According to HSE06 with spin–orbit coupling, valence-band holes in AsPSnZn (R3m) has a maximum PF/τ at room temperature of 8.4 ×10¹⁰ W/(m K² s), a maximum PF/τ at 600 K of 25 ×10¹⁰ W/(m K² s) and a maximum PF/τ at 900 K of 43 ×10¹⁰ W/(m K² s).

According to r2SCAN with spin–orbit coupling, valence-band holes in molybdenum trioxide (Cmcm) (remark: The undoped crystal's own electrons and holes change the coefficient by 10 μV/K or more up to 10¹⁸ per cm³ at 300 K, up to 10²⁰ at 600 K and up to 10²⁰ at 900 K, and the second set's often at heavier doping and lower temperature too. Those values, of which some even have their sign reversed, hang on the gap, and on giving electrons and holes the same relaxation time. r2SCAN usually makes a gap too narrow. HSE06 gives these bands a gap of 1.10 eV) has a maximum PF/τ at room temperature of 17 ×10¹⁰ W/(m K² s), a maximum PF/τ at 600 K of 34 ×10¹⁰ W/(m K² s) and a maximum PF/τ at 900 K of 48 ×10¹⁰ W/(m K² s).